{"formula": "B1 silicon carbide", "xc": "rSCAN", "remark": "doubtful: it includes the strain energy of another functional's geometry", "E − E(R3m) [meV/atom]": 822.8}